Simulation summary

hybrid DFT (HSE06) gives Si on the Hf site in ferroelectric orthorhombic hafnia (charge +1, spin 1/2, about C1 symmetry, nucleus: Hf with 7 O at 2.01 to 2.48 Å, 2.48 Å from the atom with the most spin) (remark: the electron may be partly the host's own; the isotropic part lacks core polarization) an isotropic ¹⁷⁷Hf hyperfine coupling a of -4.10 MHz and an axial ¹⁷⁷Hf hyperfine coupling b (A∥ = a + 2b) of 0.15 MHz.